First-principles data

Calculations on Mn5 Si3 [P6$_3$/mcm] with HSE yield a density of states within about 0.4 eV of the Fermi level of 0.325 states/eV per atom.

With HSE, we obtain for a Bi substitutional on P (BiP) in Ag3 P1 Se4 [Pmn2$_1$] (1 out of 4) (remark: doubtful: it includes the strain energy of another functional's geometry) a substitution energy of 0.77 eV.

With GGA-PBEsol, we obtain for a neutral Nb vacancy (VNb) (site 2 of 3) in C7 Hf3 Nb3 Ti1 [Cm] (supercell size: 42 atoms) a density of states within about 0.4 eV of the Fermi level of 0.255 states/eV per atom.

Calculations on ordered Ba$_{0.5}$Sr$_{0.5}$MgBi$_2$(100) [I4mm] (11.6 Å thick) with PBEsol+D3(BJ) yield a calculated band gap of 0.00 eV.

With GGA-PBEsol, we obtain for F6 Na1 Rh1(001) [Fm-3m] (12.5 Å thick) a calculated band gap of 0.00 eV.

Calculations on a Cd substitutional on Ge (CdGe) in γ-magnesium orthogermanate (1 out of 8) with r²SCAN yield a lattice constant a of 8.317 Å, a mean distance from the doped site to its 4 nearest neighbours of 2.089 Å and a change in volume per atom of 2.526 %.

Calculations on neutral interstitial C (C$_\text{i}$) in Cu2 Ge1 Ti1 [P4/mmm] (32-atom supercell, referenced to the pure elements) with r2SCAN+D3(BJ)-ATM yield a defect formation energy of 0.24 eV.

Calculations on F substituting for O in MgCoO3 [R-3] (1 in 24) with GGA-PBEsol yield a net spin moment of the cell of 7 μB and a largest spin moment on one atom of 0.683 μB.